Simulation summary

[HSE06] ordered GeAs₀.₅P₀.₅ in #109: average DOS within approximately ±0.4 eV of the Fermi level = 0.225 states/eV per atom, Γ-point frequency of the computational cell's topmost phonon branch = 325.8 cm-1, alloy formation enthalpy from the I4mm parent compounds GeP and GeAs = 14.37 meV/atom
[HSE12s+SOC] V₆Mo₃MnCr₂ in #65, +2.4% uniaxial strain along [010]: average DOS within approximately ±0.4 eV of the Fermi level = 0.593 states/eV per atom
[PBEsol] CoIr₃ in #123: average DOS within approximately ±0.4 eV of the Fermi level = 1.289 states/eV per atom, Γ-point frequency of the computational cell's topmost phonon branch = 225.5 cm-1, max. atomic spin moment ms = 0.974 Bohr magnetons
[HISS+SOC] 1T-tungsten(IV) sulfide: average DOS within approximately ±0.4 eV of the Fermi level = 0.283 states/eV per atom
[r²SCAN+D3(BJ)+SOC] BaTiP2 in C2/m: average DOS within approximately ±0.4 eV of the Fermi level = 0.266 states/eV per atom
[r²SCAN+rVV10] LaCo2Si2 in Fmmm: average DOS within approximately ±0.4 eV of the Fermi level = 0.668 states/eV per atom
[PBEsol] GdPb₃ in #166: average DOS within approximately ±0.4 eV of the Fermi level = 1.235 states/eV per atom, spin polarization around the Fermi energy = -54.96 %, max. atomic spin moment ms = 6.892 Bohr magnetons
[HSE12s] Y₂AsO₂ in #139: average DOS within approximately ±0.4 eV of the Fermi level = 0.136 states/eV per atom, Γ-point frequency of the computational cell's topmost phonon branch = 656.7 cm-1